Simulation summary

Within WC, a (001) film of TiTa2W8 (about 14 Å thick (on the ordered crystal's own axes), with Nb for the outermost W) is found to have a calculated band gap of 0.0 eV.
Within hybrid DFT (HSE06), the Cd4HgSe5(11-20) surface (R3m) (8.6 Å thick layer) is found to have a calculated band gap of 2.0 eV.
Within vdW-DF-C09, the Mg2LaY2(001) surface (Cmcm) (5.5 Å thick layer) is found to have a calculated band gap of 0.0 eV.
the TaW4Mo4(100) surface (I4/mmm) (9.5 Å thick layer) was studied in r2SCAN+SOC, where its calculated band gap equals 0.0 eV.
the trigonal Li2ZrF6(11-20) surface (10.0 Å thick layer) was studied in HISS, where its calculated band gap equals 9.2 eV.
Within DFT (PBEsol), the MgGa2Te4(101) surface (I-42m) (5.4 Å thick layer) is found to have a calculated band gap of 1.2 eV.
The (100) surface of TiWO3 (C2/m) (10.4 Å film) was studied in hybrid DFT (HSE06), where its calculated band gap equals 0.0 eV.
Within hybrid DFT (HSE06), BaCuCrS3 (P2_1/m) is found to have a calculated band gap of 1.3 eV.